Computed values

Formula & Case & Method & Remark & Mean reaction energy (from zero up to this coverage) [eV] \\
\hline
F-bearing a-HfO$_{2}$ in a rearranged geometry after 1:2 exchange of O for F at 2.5 O sites/nm² & reaction O(surface) + 2 HF(g) → 2 F(surface) + H2O(g), cell area 1.20 nm² & RPA@PBEsol//r2SCAN+rVV10 & not checked against measurements; a rebuilt layer, which a real surface needn't reach; one patch of a glass that a learned potential made; the slab may be too thin & -1.41 \\
pre-fluorinated monoclinic ZrO$_{2}$(-111) (rearranged, F-bearing) that has lost 0.8 O/nm² and gained 2 F in place of each lost atom & reaction O(surface) + F2(g) → 2 F(surface) + 1/2 O2(g), cell area 1.33 nm² & rev-vdW-DF2//r2SCAN+rVV10 & not checked against measurements; a rebuilt layer, which a real surface needn't reach & -3.95 \\
initially bare Al(110), after adsorbing 6.7 N per nm² & reaction NH3(g) → N(surface) + 3/2 H2(g), 0.90 nm² cell & RPBE//r2SCAN+rVV10 & r2SCAN+rVV10 missed its lab check; a rebuilt layer, which a real surface needn't reach & -0.37 \\
originally bare a-InGaZnO$_{4}$ slab with 0.9 S atoms/nm² substituted on O sites & reaction O(surface) + H2S(g) → S(surface) + H2O(g), cell area 1.16 nm² & r2SCAN+rVV10 & not checked against measurements; one patch of a glass that a learned potential made & -1.44 \\
tungsten (110) surface, bare before adsorption, with 14.2 × 10¹⁴ O atoms/cm² adsorbed & reaction O(g) → O(surface), cell area 0.85 nm² & rev-vdW-DF2//r2SCAN+rVV10 & r2SCAN+rVV10 missed its lab check & -7.14 \\
rearranged form of bare β-Si3N4(0001), after replacing 2 N by 3 O at 5.3 places per nm² & reaction 2 N(surface) + 3/2 O2(g) → 3 O(surface) + N2(g), 1.50 nm² cell & rev-vdW-DF2//r2SCAN+rVV10 & not checked against measurements; a rebuilt layer, which a real surface needn't reach; its edge-sharing tetrahedra may be unusually reactive; the slab may be too thin & -10.40 \\
hydroxylated wurtzite ZnO(0001) with 5.6 bridging OH per nm², after replacing 5.5 OH per nm² by F & reaction OH(surface) + 1/2 F2(g) → F(surface) + 1/2 O2(g) + 1/2 H2(g), cell area 1.08 nm² & RPBE//r2SCAN+rVV10 & not checked against measurements; the polar slab has an unscreened field & -0.76 \\
ruthenium (0001) surface, bare before adsorption, with 23.8 × 10¹⁴ O atoms/cm² adsorbed & reaction O(g) → O(surface), cell area 0.76 nm² & rev-vdW-DF2//r2SCAN+rVV10 & r2SCAN+rVV10 missed its lab check; a rebuilt layer, which a real surface needn't reach; r2SCAN+rVV10's magnetism here may be an artefact & -4.82 \\